Within r2SCAN meta-GGA, the (010) facet of Ni-Cu-Al compound NiCuAl in Imm2 (5.0 Å thick) is found to have a density of states within about 0.2 eV of the Fermi level of 0.454 states/eV per atom.